First-principles data

## a C dangling bond (backed by three Si) near the interface of SiO2 on the polar faces of 4H-SiC, 0.8 Å into the 4H-SiC from interface 2, the C face, (000-1), of 4H-SiC against SiO2, total charge 0, reaction: C• + NH3 → C-NH2 + H
HISS results
remark: one path at one site in one model; not checked against measurements
forward activation energy: 2.07 eV
reverse reaction barrier: 1.00 eV
energy of the final state relative to the initial state: 1.07 eV